DFT results

- O-deficient site (V_O) with 2 F added, close to the a-HfO2/a-SiO2 interface, 2.7 Å into the amorphous HfO2 from interface 1: DFT-HSE06 (remark: one site in one model; includes a wider rearrangement of the stack; a lower structure may be missing; not checked against measurements) Eb (positive = bound) vs. 2 isolated interstitial F atoms 4.7 Å into a-HfO2, EF at the VBM of a-HfO2 4.07 eV, E_bind (>0 if bound) with respect to 2 separate F_i at 4.7 Å inside a-HfO2, EF at the a-HfO2 mid-gap 1.83 eV